Simulation summary

reaction Rh(acac)3* → Rh(CH3C(O)CHC(CH2)O)(acac)2* + H* on Rh(111) precovered with 5.1 O per nm², 1.57 nm² cell, acac: acetylacetonate
functional: optB88-vdW//rev-vdW-DF2
remark: the same calculation in rev-vdW-DF2 missed its lab check on clean surfaces' barriers; any barrier to entering the layer is left out
ETS − E(gas-phase reactant): -1.27 eV

reaction Ru(acac)2(CO)2* → Ru(CH3C(O)CHC(CH2)O)(acac)(CO)2* + H* on Ru(10-15), acac: acetylacetonate
functional: RPBE//rev-vdW-DF2
ETS − E(gas-phase reactant): 0.76 eV

the reaction NH3* → NH2* + H* on Mo(110) precovered with 7.1 NH per nm², 1.12 nm² cell
functional: r2SCAN+rVV10//rev-vdW-DF2
remark: the same calculation in rev-vdW-DF2 missed its lab check on clean surfaces' barriers; the layer has a lower arrangement that the search missed; counts from the reactant's rearranged layer; the search may have missed a lower arrangement of the layer; any barrier to entering the layer is left out
ETS − E(gas-phase reactant): -0.15 eV